Calculated properties

When thermal ALD of CoSi2 on Si-terminated CoSi2(111) from Co(tmeda)Cl2, then Si2Cl6, then H2 (doses: 10 Pa for 2 s then 100 Pa for 10 s then 100 Pa for 10 s, with 5 s purges, tmeda: tetramethylethylenediamine) is calculated with a mean-field microkinetic model on r2SCAN+rVV10//rev-vdW-DF2 (worse than guessing on published processes) (remark: this model missed its lab check; growth from the precursor alone may be false; the precursor already loosens a ligand as it lands; the model has no sink for the precursor's carbon, so any that stays limits growth; some by-products' volatility is assumed; saturation is unsure, as dense layers rebuild the surface; no growth of CoSi2; that may be false, as this functional puts deposition too far uphill), the net Co GPC at 100 °C is 0.00 atoms/nm² and the net Si GPC at 100 °C is 0.00 atoms/nm².